formula, method, result
Al knocked out of GaAs at +2.2% strain, PBEsol Born-Oppenheimer dynamics, displacement threshold 7.08 eV
gallium ejected from its site in the silicon lattice at a strain of +1.5%, PBEsol Born-Oppenheimer dynamics, displacement threshold 7.70 eV
ballistically displaced Hg in GaAs subjected to −1% strain, VASP (LDA), displacement threshold 9.29 eV; least electron energy that displaces 552 keV; energy of the Frenkel pair 3.86 eV; barrier against return 0.165 eV
Tl displaced from its lattice site in AlAs, PBEsol Born-Oppenheimer dynamics, displacement threshold 8.49 eV
ballistically displaced Sn in GaAs subjected to +1.5% strain, VASP (LDA), displacement threshold 11.3 eV; energy of the Frenkel pair 5.34 eV; barrier against return 0.457 eV; pair's relaxation volume 1.79 Å³
ballistically displaced Tl in InSb subjected to −1% strain, VASP (LDA), displacement threshold 6.62 eV; least electron energy that displaces 433 keV; energy of the Frenkel pair 2.18 eV; barrier against return 0.736 eV
Tl knocked out of InAs at +2% strain, VASP (LDA), displacement threshold 7.68 eV; least electron energy that displaces 485 keV; barrier against return 0.359 eV; pair's relaxation volume -8.03 Å³
In knocked out of GaN, VASP (LDA), displacement threshold 26.8 eV; least electron energy that displaces 791 keV; barrier against return 0.116 eV; pair's relaxation volume 16.9 Å³